Computed values

## AgP2 (P21/c), (001) surface, 3.6 Å film
GGA-PBEsol results
specific surface energy: 0.8 J m-2

## P-gold(I) bromide, two-dimensional (2D) nanosheet, 3 layers
PBE0@PBE results
conduction band minimum below the vacuum level: 2.9 eV

## monoclinic magnesium metavanadate (C2/m, no. 12), nitrogen incorporated on the oxygen sublattice ($\mathrm{N_{O}}$) (3-fold site), 8.33% N
GGA-PBEsol results
calculated widest DOS gap near the Fermi level E$_{F}$: 1.197 eV
calculated HOMO-LUMO energy gap ΔE$_{HL}$: 0.914 eV

## SnSiO4 (I41/amd), (110) surface, 7.0 Å film
rigid-ion Morse (force field) results
specific surface energy: 2.1 J m-2